Simulation summary

* 4H-SiC, F on the C site (F_C), 4H polytype, charge +2, spin 1/2, on the quasi-cubic site of C, about Cs symmetry, nucleus: Si with 3 C at 1.82 to 1.84 Å, with the most spin, mean of 2 alike: r2SCAN on HSE06 geometries (remark: this charge is never the stable one) net spin within the atom's Voronoi cell 0.237 electrons
* monoclinic HfO2, Ni on the Hf site (Ni_Hf), charge 0, spin 1, about C1 symmetry, nucleus: Hf with 7 O at 2.04 to 2.25 Å, 3.82 Å from the atom with the most spin: PBEsol on HSE06 geometries (remark: the ground state is unsure; not a gapped ground state in this method) net spin within the atom's Voronoi cell -0.008 electrons
* alpha-quartz SiO2 (P3221), As on Si's site next to F on O's site, charge -1, spin 1/2, about C1 symmetry, nucleus: Si with 4 O at 1.60 to 1.63 Å, 3.0 Å from the atom with the most spin: r2SCAN on HSE06 geometries (remark: this charge is never the stable one) net spin within the atom's Voronoi cell 0.002 electrons
* alpha-Al2O3 (R-3c), interstitial Fe, charge -1, spin 1/2, about C1 symmetry, nucleus: Fe with 3 O at 1.86 to 2.08 Å and 3 Al at 2.14 to 2.26 Å, part of the defect and with the most spin: PBEsol on HSE06 geometries (remark: this charge is never the stable one) net spin within the atom's Voronoi cell 0.991 electrons
* rutile SnO2 (P42/mnm), N on O's site, charge +3, spin 1, about C1 symmetry, nucleus: Sn with 6 O at 1.96 to 2.30 Å, 3.15 Å from the atom with the most spin: DD-PBE0 on HSE06 geometries (remark: this charge is never the stable one) net spin within the atom's Voronoi cell 0.008 electrons
* Si, C–F complex (C_i–F_i), charge 0, spin 1/2, about Cs symmetry, nucleus: C with 3 Si at 1.79 to 1.87 Å, part of the defect and with the most spin: r2SCAN on HSE06 geometries (remark: sensitive to the k-mesh) net spin within the atom's Voronoi cell 0.567 electrons
* GaAs, vacancy–H complex (V_As–H_i), charge -1, spin 1/2, about C1 symmetry, nucleus: Ga with 4 As at 2.45 to 2.46 Å, 4.13 Å from the atom with the most spin: r2SCAN on HSE06 geometries (remark: this charge is never the stable one) net spin within the atom's Voronoi cell 0.028 electrons
* beta-Si3N4 (P63/m), vacancy of N next to a vacancy of Si, charge 0, spin 1/2, on the N site with 3 Si at a mean 1.73 Å, about Cs symmetry, nucleus: Si with 4 N at 1.62 to 1.78 Å, 3.39 Å from the atom with the most spin, mean of 2 alike: DD-PBE0 on HSE06 geometries net spin within the atom's Voronoi cell 0.000 electrons
* zinc-blende SiGe (F-43m), B on Si's site next to a vacancy of Si, an ordered alloy, charge 0, spin 1/2, about Cs symmetry, nucleus: Ge with 3 Si at 2.40 to 2.41 Å, with the most spin: hybrid DFT (HSE06) net spin within the atom's Voronoi cell 0.418 electrons, atomic s spin population ρs (PAW sphere) 0.051 electrons, p-projected spin magnetization within the atom's PAW sphere 0.188 electrons, d-projected spin magnetization within the atom's PAW sphere -0.001 electrons
* hexagonal La2O3, N–vacancy complex (N_O–V_La), charge +1, spin 1/2, on the O site with 4 La at a mean 2.39 Å, about C1 symmetry, nucleus: La with 6 O at 2.34 to 2.56 Å and 1 N at 3.26 Å, 3.26 Å from the atom with the most spin: PBEsol on HSE06 geometries net spin within the atom's Voronoi cell 0.006 electrons
* InGaZnO4 (P2/m), Os on the Ga site (Os_Ga), Ga and Zn ordered in rows, charge +3, spin 1, about Cs symmetry, nucleus: Os with 5 O at 1.76 to 2.06 Å, part of the defect and with the most spin: hybrid DFT (HSE06) net spin within the atom's Voronoi cell 1.226 electrons, atomic s spin population ρs (PAW sphere) 0.067 electrons, p-projected spin magnetization within the atom's PAW sphere 0.007 electrons, d-projected spin magnetization within the atom's PAW sphere 1.234 electrons, f-orbital spin population in the atom's PAW sphere -0.007 electrons
* GaP, Ga vacancy (V_Ga), charge -2, spin 1/2, about C3v symmetry, nucleus: Ga with 4 P at 2.36 to 2.37 Å, 4.5 Å from the atom with the most spin, mean of 3 alike: PBEsol on HSE06 geometries net spin within the atom's Voronoi cell 0.000 electrons